Simulation summary

When Hf4Bi5Sb3 (Fmm2, No. 42) is calculated with r2SCAN+SOC, the excess enthalpy over a mechanical mixture of P4/nmm HfSb2 and P4/nmm HfBi2 is 4.274 meV/atom.